DFT results

6H-silicon carbide [P6_3mc], relaxed from P63mc polymorph 2 by GGA-PBEsol => energy relative to the P63mc (form 1) structure -0.30 meV/atom
zinc sulphide [P6_3/mmc] by rev-vdW-DF2 (remark: doubtful: it includes the strain energy of another functional's geometry) => energy relative to the P63mc (form 1) structure 299.0 meV/atom